## chalcopyrite CuInSe2 (I-42d), +1.8% shear strain between [001] and [100]
PBEsol results
energy difference ΔE with respect to the unstrained lattice: 0.760 meV per atom
τ: 0.567 GPa

## TiIn$_{2}$AlO$_{6}$ (R3), (0001) biaxial strain, ε = -2%
MACE-MPA-0 (machine-learned potential) results
energy difference ΔE with respect to the unstrained lattice: 9.254 meV per atom
mean in-plane normal stress in the tension-positive convention: -6.665 GPa

## LiAg2PCl6 (R3), -2% biaxial strain in the (0001) plane
r2SCAN+D3(BJ) results
energy difference ΔE with respect to the unstrained lattice: 1.800 meV per atom
mean in-plane normal stress in the tension-positive convention: -0.397 GPa

## RhSb2 (P21/c), +2.4% uniaxial strain along [100]
PBEsol results
energy difference ΔE with respect to the unstrained lattice: 5.675 meV per atom
axial stress under uniaxial loading (tensile positive): 3.672 GPa

## Sn$_{4}$Ge$_{2}$Se$_{3}$Te$_{3}$ (P2/m), (001) biaxial strain, ε = -0.5%
r2SCAN results
energy difference ΔE with respect to the unstrained lattice: 0.398 meV per atom
mean in-plane normal stress in the tension-positive convention: -0.406 GPa

## TiV$_{2}$NiSi$_{2}$ (R$\bar{3}$m), (0001) biaxial strain, ε = -1.5%
PET-OMat-S (machine-learned potential) results
energy difference ΔE with respect to the unstrained lattice: 3.043 meV per atom
mean in-plane normal stress in the tension-positive convention: -2.174 GPa

## TaCo (Pm$\bar{3}$m), (001) biaxial strain, ε = -1%
EAM (force field) results
remark: not the ground state
energy difference ΔE with respect to the unstrained lattice: -0.617 meV per atom
mean in-plane normal stress in the tension-positive convention: 0.732 GPa

## Ga4Al4Sb5As3 (P3m1), -2.25% biaxial strain in the (11-20) plane, other dimensions held
PBEsol results
energy difference ΔE with respect to the unstrained lattice: 12.68 meV per atom
mean in-plane normal stress in the tension-positive convention: -3.489 GPa